DFT results

Formula & System & Theory & Remark & ETS relative to neutral DB + H₂S(g) [eV] \\
\hline
a Si dangling bond (backed by one Ge, one O and one Si) near the interface of HfO2/SiO2 on Si0.75Ge0.25(001) strained to Si & 0.6 Å into the Si0.75Ge0.25 from interface 1, the upper (001) face of Si0.75Ge0.25 against SiO2, total charge 0, reaction: Si• + H2S → Si-SH + H & r2SCAN+rVV10 & one path at one site in one model; the released atom ends up bonded, not free; more than one step, with one saddle converged; not checked against measurements & 0.67 \\